DFT results

Calculations on the dissociation step *CCHC → *CHC + *C on the (0001) facet of Co with r2SCAN+rVV10//rev-vdW-DF2 (remark: the same calculation in rev-vdW-DF2 missed its lab check; the barrier may be too low, as DFT didn't follow the whole path) yield an activation energy from the adsorbed reactant of 1.13 eV.
With r2SCAN, we obtain for hafnium oxide (P21/c) (baddeleyite, a < b < c, β = 100°, uniaxial strain perpendicular to (010), transverse lattice vectors fixed) an energy relative to the unstrained structure at 1.2% tensile strain of 2.2 meV atom⁻¹, an energy relative to the unstrained structure at 3% tensile strain of 13.6 meV atom⁻¹, an energy relative to the unstrained structure at 6% tensile strain of 50.7 meV atom⁻¹, an energy relative to the unstrained structure at 7.5% tensile strain of 75.6 meV atom⁻¹, an energy relative to the unstrained structure at 8.5% tensile strain of 93.6 meV atom⁻¹ and an energy relative to the unstrained structure at 9% tensile strain of 102.4 meV atom⁻¹.